First-principles data

crystal & case & functional & remark & ligand uptake energy (negative = exothermic) [eV] \\
\hline
fluorinated ($\bar{1}$11) surface of monoclinic HfO$_{2}$ with 18.3 F atoms per nm² & reaction Hf* + F* + Zn(C2H5)2(g) → Hf(C2H5)* + ZnF(C2H5)(g) at a top Hf atom (originally bonded to already come out onto the surface, 6.3 Å from its site, and has 6 F), 1.31 nm² supercell with the surface rebuilt & r2SCAN+rVV10 & not checked against measurements; the surface has many rebuilt forms, and lower ones may exist; the surface is metastable, as it has a lower form & 1.09 \\
alpha-AlF$_{3}$ (01$\bar{1}$2), 6-fold coordinated site & reaction Al(dmae)* + F* + Hdmae(g) → Al(dmae)2* + HF(g) (dmae = 2-dimethylaminoethoxide) at a top Al atom (originally bonded to 6 F), surface unit cell of 1.92 nm² & ωB97M-V//r2SCAN+rVV10 & not checked against measurements; crowded by its periodic images & -0.42 \\